DFT results

When Sn-site Bi (Bi_Sn) in BeSnPAs in I212121, orthorhombic (sublattice concentration 1/10) is calculated with HISS (remark: doubtful), the calculated width of the largest electronic gap close to E_F is 0.563 eV.

We ran DFT-PBEsol on wurtz-stannite Li2CdGeS4 and found that its E_f is -0.88 eV atom⁻¹.